First-principles data

| crystal | symmetry | case | functional | remark | result |
|---|---|---|---|---|---|
| AlN, layered hexagonal, buckling suppressed by constraint, cation-site dopants Sr (4.17%) and Zr (4.17%) | - | cell and ions relaxed to zero stress, single Al44Sr2Zr2N48 SQS cell | r2SCAN+rVV10 | - | Q_Bader(Al), mean 2.52 e; Q_Bader(Sr), mean 1.35 e; Q_Bader(Zr), mean 2.33 e; Q_Bader(N), mean -2.46 e |
| W | Im-3m | randomly placed Br atoms on W sites, 3.0 per 100 lattice sites | LDA on PBEsol geometries | - | N(EF) 0.44 states/(eV atom) |
| beta-Si3N4 | P63/m | Mg on Si's site next to Ti on Si's site, charge -1, spin 1/2, about C1 symmetry, nucleus: Si with 4 N at 1.73 to 1.74 Å, 3.33 Å from the atom with the most spin | r2SCAN on HSE06 geometries | the isotropic part lacks core polarization | ²⁹Si a_iso 4.19 MHz; ²⁹Si anisotropic HFCC A_aniso (A∥ = A_iso + 2A_aniso) -0.58 MHz |
| homogeneous gas reaction in which RhCl(PF3) oxidatively adds SiHCl3 to afford RhH(SiCl3)Cl(PF3) | - | - | PBE0-D3(BJ)//ωB97X-D3(BJ) | the same calculation in ωB97M-V missed its lab check on activation energies | enthalpy of the activated complex at 298 K relative to the separated-reactant asymptote (triplet route, elementary step 2 of 2) 26.9 kJ mol⁻¹ |
| reaction of gaseous ZrF4 with 4 SiH2Cl2(g) to give solid ZrSi2, 2 SiF2(g) and 8 HCl(g) | - | - | r2SCAN+rVV10//rev-vdW-DF2 | this method missed its lab check, putting depositions too far uphill | reaction energy without zero-point or thermal corrections 9.12 eV; free energy change of the reaction at 200 °C, 1 bar of each gas 5.89 eV; free energy change of the reaction at 300 °C, 1 bar of each gas 5.26 eV; free energy change of the reaction at 400 °C, 1 bar of each gas 4.63 eV |
| m-ZrO2 | - | C_O–H_i center, charge +3, on the O site with 3 Zr at 2.05 to 2.16 Å, atom: O with 1 C at 1.46 Å and 3 Zr at 2.17 to 2.30 Å, 1.5 Å from the defect | PBEsol ΔSCF on r2SCAN geometries | such values missed their lab check | O 1s binding energy shift with respect to the corresponding site in the pristine bulk 2.39 eV; O 1s core-level shift with respect to the site-averaged pristine bulk value 2.16 eV |
| quartz (SiO2) | P3221, No. 154 | C_Si–Zr_Si center, charge -1, spin 1/2, about C1 symmetry, nucleus: Si with 4 O at 1.61 to 1.63 Å, 2.57 Å from the atom with the most spin | DD-PBE0 on HSE06 geometries | a lower, rearranged state exists | atomic spin population (Voronoi partitioning) 0.001 electrons |
| the reaction SiH2I2* → SiH2I* + I* on Si-terminated CoSi2(111) precovered with 3.4 (EtCp) per nm² | - | 1.49 nm² cell | harmonic transition-state theory on r2SCAN+rVV10//rev-vdW-DF2 | the same calculation in rev-vdW-DF2 missed its lab check on clean surfaces' barriers; the layer rearranges into a higher form than its reference, and a lower one may exist; the layer has a lower arrangement that the search missed; a lower path may have been missed; no saddle, and the path may rise further | common logarithm of the rate constant of the back reaction in s⁻¹ per site, at 300 °C and unit coverages -12.6 |
| Ge-O bond-breaking reaction in wet etching of Ge silicate by aqueous HF (cluster model GeF3-OSi(OH)3) | - | 3 extra explicit H2O, [etchant] = 1 M, associative pathway | LC-ωPBE-D3(BJ)/SMD//B3LYP-D4 | this method missed its lab check; no saddle was found, so a constrained structure stands in for it | relative Gibbs energy of TS1 (Ge-O formation, 25 °C, separated reactants taken as zero) 20.7 kJ mol⁻¹ |
| Mg_5 cluster on an h-BN monolayer | - | before reaction with the surface | DFT (PBEsol) | the same calculation in r2SCAN+rVV10 missed its lab check; a larger cell may hold a lower, longer shape | energy change on going from the flat-lying to the heaped or upright form -0.67 eV |
| Si2Cl6(a) → SiCl2SiCl3(a) + Cl(a) on Si-terminated NiSi2(111) predosed to a coverage of 15.6 Ni atoms/nm² | - | in-plane cell area 1.15 nm² | harmonic transition-state theory on RPBE//rev-vdW-DF2 | the saddle is mainly another motion than the bond's breaking; may be too fast, as any rise to the separated fragments isn't counted; the reactant is unbound in this method, so this means little | base-10 logarithm of the forward reaction rate constant in s⁻¹ at 200 °C 8.1; base-10 logarithm of the forward reaction rate constant in s⁻¹ at 300 °C 8.8; base-10 logarithm of the forward reaction rate constant in s⁻¹ at 400 °C 9.3 |
| TiN(111) slab capped by a complete layer of NH in place of the next N plane | - | surface N atom (bonded to H and 3 Ti, and to Ga of the adsorbate; 0.2 Å above the adsorbate-free surface's top heavy atom) beside the adsorbed product of the step N-H* + GaMe3 → N-GaMe2* + CH4, adsorption density 1.08 nm⁻² | RPBE ΔSCF on r2SCAN+rVV10 geometries | its lab check passed, but had no case like this; an idealized termination; the product may have lower forms | N 1s core-level binding energy relative to EF (calibrated against one experimental peak) 397.05 eV; binding energy offset of the nitrogen 1s photoemission peak from the substrate's own peak -0.17 eV |
| gaseous Fe(CO)4(PMe3)⁺ | - | doublet, cation of: tetracarbonyl(trimethylphosphine)iron | ωB97X-D3(BJ) | - | vibrational zero-point energy 4.088 eV |
| wurtzite Zn0.67Mg0.33O(0001) film sandwiched between N-terminated VN(111) electrodes under short-circuit conditions | - | 8-cation-layer film, minority cations ordered in zigzag chains, NaCl-type VN electrodes strained to the film's lattice, monodomain, sharp interfaces | LDA on r2SCAN+rVV10 geometries | not checked against measurements; an electrode reconstructed; a band edge may be pinned at the Fermi level | internal electric field along the film normal (positive along the polarization) 2.0 MV/cm |
| Si(001) with an overlayer of HfO2 | - | O atom (bonded to 3 Hf at 2.03 to 2.27 Å; 4.6 Å from the defect's centre; 3.3 Å into the amorphous HfO2 from the interface) at an O vacancy with added H (charge +1; 1.7 Å into the amorphous HfO2 from the interface) in a stack | PBEsol ΔSCF on HSE06 geometries | atoms' shifts narrowly missed their lab check; one small model of the interface; atoms move off their sites; the passivant doesn't stay bonded at the defect | O 1s core-level shift with respect to the mean binding energy in the interior of a-HfO2 without the defect -0.39 eV; ΔE_init(O 1s) relative to the mean binding energy inside defect-free a-HfO2 -0.21 eV; ΔBE(O 1s), final-state component, w.r.t. avg. BE inside defect-free a-HfO2 -0.18 eV |
| Ga2O3 with an amorphous structure | - | O atom (bonded to 3 Ga; 3.17 Å from the defect) at an O vacancy holding one H (charge -1; as H on metal; the missing O was bonded to 3 Ga; nearest metals Ga at 1.6 Å, Ga at 1.9 Å, Ga at 2.1 Å, Ga at 3.2 Å and Ga at 3.4 Å) | r2SCAN meta-GGA | not checked against measurements; a learned potential made the glass; metals trap two of the electrons; without the cell's charged background, about 0.2 eV higher per unit of positive charge; with the core hole its sign may differ | initial-state chemical shift of the O 1s binding energy from its mean in the defect-free film -0.70 eV; initial-state O 1s core-level binding energy shift relative to the same atom in the defect-free structure -0.32 eV |